First-principles data

[HSE06 hybrid DFT] Zn2GeSiSb3P [P1]: calculated minimum direct energy gap = 1.100 eV